Mo2MgBa3O9 [C2, No. 5] by r²SCAN+U => density of states effective mass for electrons 4.4 mₑ, effective density of states in the conduction band at 300 K 2.3e+20 per cm³, CB1–CB2 separation within the CBM spin channel 0.43 eV, effective hole mass 3.5 mₑ, density-of-states mass m_d* for holes 3.0 mₑ, N_v at 300 K 1.3e+20 per cm³